Calculated properties

According to r2SCAN, the (110) surface plane of potassium strontium rhodium hydride (KSrRhH₆) (F4̄3m) (10.8 Å slab) has a calculated electronic band gap of 3.16 eV.
According to vdW-DF-C09, Au3In3Sb (R-3) has a DOS near EF (about ±0.4 eV) of 0.364 states/eV per atom.